r²SCAN predicts that NiCu6Zn (space group P4/mmm, No. 123) (biaxially strained by +0.75% in the (001) plane) has a unit-cell parameter a of 5.123 Å, a unit-cell parameter c of 3.529 Å, a mass density of 9.058 g/cm3, an avg. NN distance r_NN of 2.518 Å, a minimum first-shell coordination distance d_min of Ni of 2.508 Å and a d_max from Ni to its first coordination shell of 2.562 Å. r2SCAN+rVV10 predicts that W2CrSe4Te2 (space group P3m1, No. 156) (8 GPa) has a unit-cell parameter a of 3.265 Å, a unit-cell parameter c of 19.31 Å, a mass density of 9.228 g/cm3, an avg. NN distance r_NN of 2.529 Å, a minimum first-shell coordination distance d_min of W of 2.513 Å and a d_max from W to its first coordination shell of 2.515 Å. r2SCAN+rVV10 gives SnBrI (space group Pnma, No. 62) (biaxially strained by +1.5% in the (001) plane) a unit-cell parameter a of 8.995 Å, a unit cell dimension b of 4.433 Å, a unit-cell parameter c of 10.47 Å, a mass density of 5.177 g/cm3, an avg. NN distance r_NN of 2.866 Å and a minimum first-shell coordination distance d_min of I of 3.072 Å. r²SCAN gives W2AuSe4 (space group Fd-3m) (remark: doubtful: the cells may be in different spin or electronic states, so their differences needn't come from the stated change) a unit-cell parameter a of 10.67 Å. GGA-PBEsol gives Ca2Zn4AlSn3 (space group C222) (remark: doubtful: the k-mesh, or the interpolation on it, may be too coarse) a unit-cell parameter a of 6.212 Å and a unit-cell parameter c of 6.079 Å. r²SCAN predicts that Sc2IrAgAl4 (space group Amm2, No. 38) (biaxially strained by -0.5% in the (010) plane) has a unit-cell parameter a of 6.770 Å, a unit cell dimension b of 4.213 Å, a unit-cell parameter c of 9.772 Å, a mass density of 5.933 g/cm3, an avg. NN distance r_NN of 2.596 Å and a minimum first-shell coordination distance d_min of Sc of 2.737 Å. r2SCAN+D3(BJ) predicts that C10Br22 (space group P-1, No. 2) has a unit-cell parameter a of 6.522 Å, a unit cell dimension b of 6.664 Å, a unit-cell parameter c of 19.92 Å, a mass density of 3.893 g/cm3, an avg. NN distance r_NN of 1.799 Å and a minimum first-shell coordination distance d_min of C of 1.339 Å. GGA-PBEsol predicts that Co4AgRu5 (space group P4/mmm) has a unit-cell parameter a of 2.593 Å, a unit-cell parameter c of 18.47 Å, a mass density of 11.35 g/cm3, an avg. NN distance r_NN of 2.525 Å, a minimum first-shell coordination distance d_min of Ag of 2.593 Å and a d_max from Ag to its first coordination shell of 2.871 Å. r²SCAN gives ordered SrNiSn0.5Si1.5 (space group Cm, No. 8) (under uniaxial strain of +0.75% in the [100] direction) a unit-cell parameter a of 8.897 Å, a unit cell dimension b of 8.330 Å, a unit-cell parameter c of 8.841 Å, a mass density of 5.190 g/cm3, an avg. NN distance r_NN of 2.571 Å and a minimum first-shell coordination distance d_min of Sr of 3.143 Å. r²SCAN predicts that ZrTi2PdNi3P4 (space group Pm, No. 6) (biaxially strained by +3% in the (001) plane) has a unit-cell parameter a of 6.368 Å, a unit cell dimension b of 3.750 Å, a unit-cell parameter c of 6.781 Å, a mass density of 6.088 g/cm3, an avg. NN distance r_NN of 2.349 Å and a minimum first-shell coordination distance d_min of Zr of 2.631 Å. r²SCAN predicts that Ru4Cu3Ag2 (space group Imm2, No. 44) (6 GPa) has a unit-cell parameter a of 3.829 Å, a unit cell dimension b of 7.995 Å, a unit-cell parameter c of 7.848 Å, a mass density of 11.21 g/cm3, an avg. NN distance r_NN of 2.566 Å and a minimum first-shell coordination distance d_min of Ag of 2.541 Å. r²SCAN gives Y3Tl (space group Pm-3m, No. 221) (biaxially strained by +0.75% in the (111) plane) a unit-cell parameter a of 4.873 Å, a mass density of 6.759 g/cm3, an avg. NN distance r_NN of 3.431 Å, a minimum first-shell coordination distance d_min of Y of 3.431 Å, a d_max from Y to its first coordination shell of 3.461 Å and a (111) out-of-plane strain of -0.520 %. r²SCAN predicts that Ga8As7Sb (space group I-42m) has a unit-cell parameter a of 5.730 Å, a unit-cell parameter c of 22.89 Å, a mass density of 5.319 g/cm3 and an avg. NN distance r_NN of 2.468 Å. In the lab, CeCu2Si2 (I4/mmm) shows a = 4.1, c = 9.924 Å (ThCr2Si2 type, powder, 300 K, X-ray diffraction). GGA-PBEsol predicts that CeCu2Si2 (space group I4/mmm) has a unit-cell parameter a of 4.033 Å, a unit-cell parameter c of 9.709 Å, a mass density of 6.801 g/cm3 and an avg. NN distance r_NN of 2.506 Å. r²SCAN gives Ag3Cu3Sn2 (space group R3m, No. 160) a unit-cell parameter a of 4.535 Å, a unit-cell parameter c of 22.28 Å, a mass density of 9.435 g/cm3 and an avg. NN distance r_NN of 2.724 Å. GGA-PBEsol predicts that Ga2B3N3P2 (space group I-4m2, No. 119) (9 GPa) has a unit-cell parameter a of 2.839 Å, a unit-cell parameter c of 23.74 Å, a mass density of 4.788 g/cm3, an avg. NN distance r_NN of 1.754 Å, a minimum first-shell coordination distance d_min of B of 1.633 Å and a d_max from B to its first coordination shell of 1.846 Å.